Computed values

At the PBE level, a freestanding sheet of HfTe2 shows a lattice parameter a of 3.970 angstrom, a mean nearest-neighbor separation of 2.897 angstrom, a z_max − z_min of the atomic positions of 3.544 angstrom and a mean bond length at the Te site for 3-fold coordination of 2.897 angstrom.
At the RPBE level, VO2(R) shows an average DOS within approximately ±0.2 eV of the Fermi level of 0.799 states/eV per atom.
According to r²SCAN, the (111) facet of cubic K2PtBr6 (d_slab = 5.8 Å) has a surface energy per unit area of 0.1 J/m2.
Experimentally, GeTe (amorphous) has an optical gap of 0.5 eV (300 K, photon energy where absorption coefficient is 100 cm-1, optical absorption). At the RPBE level, cubic GeTe shows a computed E_gap of 0.4 eV.
At the PBEsol level, Hf2ZrIn3C6 (P2/m) shows a theoretical density of 9.179 g cm⁻³, a mean nearest-neighbor separation of 2.317 angstrom, a lattice parameter a of 5.652 angstrom, a b-axis lattice constant of 3.373 angstrom, a lattice parameter c of 8.209 angstrom and a ∠(a, c) of the conventional cell of 91.39 °.
At the MACE-MPA-0 (machine-learned potential) level, the (10-10) surface of Ti2NbAl3 (P-3m1) (15.6 Å film) shows a surface energy per unit area of 1.7 J/m2.
According to PBE, a neutral arsenic monovacancy (V_As) (site 2 of 3) in Al6PAs3Sb2 (Cm, no. 8) (periodic cell with 36 atoms) has a mean radial shift ⟨Δr⟩ of the defect's first neighbours (negative if inward) of -0.262 angstrom and a maximum host-atom displacement of 0.604 angstrom.
According to PBE, the (001) facet of Co2Cu2Al (I4/mmm, no. 139) (d_slab = 14.6 Å) has an average DOS within approximately ±0.2 eV of the Fermi level of 1.112 states/eV per atom, a spin polarisation near the Fermi level of -65.06 % and a largest local magnetic moment (spin contribution) of 0.875 μ_B.
According to PET-MAD-S 1.6 (machine-learned potential), the (100) surface of KNi2Se2 (I4/mmm) (5.8 Å film) has a surface energy per unit area of 0.4 J/m2.
According to PBE, a neutral zinc monovacancy (V_Zn) in zinc blende ZnO (O-rich case, periodic cell with 32 atoms) has an E_f of 2.5 eV.
Experimentally, bulk MgO (Fm-3m) has a band gap of 7.8 eV (direct). According to WC, the (001) surface of MgO (Fm-3m) (12.6 Å film) has a computed lowest direct band-gap energy E_dir of 3.874 eV.
At the r2SCAN+D4 level, a sheet of Bi2InSbTe6 (Pm) (2 layers) (remark: doubtful) shows an IP of 5.3 eV.
At the PBEsol level, the (10-10) facet of Ta2NbC3 (P-3m1, no. 164) (d_slab = 13.7 Å) (remark: doubtful: it includes the strain energy of another functional's geometry) shows a surface energy per unit area of 3.6 J/m2.
According to PBEsol, a hafnium-on-niobium substitution (Hf_Nb) in rhombohedral KNbO3 (1 out of 7) has a net magnetic moment of the simulation cell (spin only) of 0.984 μ_B and a largest local magnetic moment (spin contribution) of 0.063 μ_B.
At the PBE level, the (010) facet of CoFe (Cmmm, no. 65) (d_slab = 12.1 Å) shows a mean nearest-neighbor separation of 2.434 angstrom, a height difference between the highest and lowest nuclei in the film of 10.24 angstrom and a shortest interatomic distance of 2.387 angstrom.
At the HSE06@PBE level, In2SiGeO7 (Cm, no. 8) shows a computed E_gap of 4.2 eV.
According to r²SCAN, a freestanding sheet of ordered GaSe0.5S0.5 (remark: doubtful) has an IP of 5.7 eV.
According to PBE, the neutral tantalum self-interstitial (Ta_i) in Sr2TiTaO6 (P4/mmm, no. 123) (periodic cell with 30 atoms) has an average DOS within approximately ±0.4 eV of the Fermi level of 0.263 states/eV per atom.
At the rVV10 level, a freestanding sheet of bulk Janus 3R-MoSSe (2-layer slab) (remark: doubtful) shows an electron affinity χ of 3.9 eV.
According to PET-MAD-S 1.6 (machine-learned potential), Ca2WN2 (C2/m, no. 12) has an average volume per atom of 16 A^3/atom.
At the EAM (force field) level, Fe3PtNi2 (Cmmm) (remark: without LO-TO splitting) shows a highest Γ-point phonon frequency of 285 cm-1.
At the LDA level, HfMoN2 (P-6m2, no. 187) shows an average DOS within approximately ±0.4 eV of the Fermi level of 0.571 states/eV per atom.
According to SevenNet-0 (machine-learned potential), the (110) facet of BeFeNi2 (P4/mmm, no. 123) (d_slab = 5.4 Å) has a surface energy per unit area of 2.1 J/m2.
At the r²SCAN level, a neutral N vacancy (site 2 of 6) in In2AlN3 (P3m1) (48-atom cell, from the pure elements) shows an E_f of 3.7 eV.
At the SevenNet-l3i5 (machine-learned potential) level, ZnSiN2 (R3m, no. 160) (remark: without LO-TO splitting) shows a highest Γ-point phonon frequency of 1022 cm-1.
At the PBEsol+D3 level, the (001) facet of GeSi2N4 (P21/m, no. 11) (d_slab = 13.6 Å) shows an IP of 7.2 eV.
At the PBE level, a neutral oxygen monovacancy (V_O) in Zn4SO3 (P-43m, no. 215) (periodic cell with 32 atoms) shows a mean radial shift ⟨Δr⟩ of the defect's first neighbours (negative if inward) of -0.065 angstrom and a maximum host-atom displacement of 0.136 angstrom.
At the PBEsol level, cubic Cs2SnBr6 (remark: doubtful) shows a total (electronic + ionic) dielectric constant of 7.
According to PBE, the (11-20) surface of KYS2 (R-3m) (4.0 Å film) has a mean nearest-neighbor separation of 2.738 angstrom, a height difference between the highest and lowest nuclei in the film of 2.331 angstrom and a shortest interatomic distance of 2.583 angstrom.
Experiment gives FeRh (Pm-3m) a = 2.986 Å (B2, 295 K, X-ray diffraction). At the PBE level, B2 FeRh shows a lattice parameter a of 3.008 angstrom, a theoretical density of 9.682 g cm⁻³, a mean nearest-neighbor separation of 2.605 angstrom and a shortest interatomic distance of 2.605 angstrom.
At the HSE06@PBE level, a neutral silicon-on-germanium antisite (Si_Ge) (site 1 of 6) in Ge3Si4 (P1, no. 1) (periodic cell with 28 atoms) shows a computed largest spacing between adjacent energy levels near the Fermi level of 1.073 eV and a computed HOMO-LUMO gap of 1.073 eV.
At the LDA level, the (10-10) facet of ordered In0.5Al0.5As (P-3m1, no. 164) (d_slab = 10.0 Å) shows an average DOS within approximately ±0.2 eV of the Fermi level of 0.478 states/eV per atom.